First-principles data

polar orthorhombic HfO2 (space group Pca2₁), (001)-oriented layer strained biaxially by 0%, whole-crystal polarization flip by way of the tetragonal polymorph | r²SCAN (remark: the same calculation in r2SCAN+rVV10 missed its lab check; real films switch at far lower fields) | Ec,int from the path's maximum slope, forward direction 18.8 MV/cm | intrinsic switching field from the maximum slope of the energy path, backward 18.7 MV/cm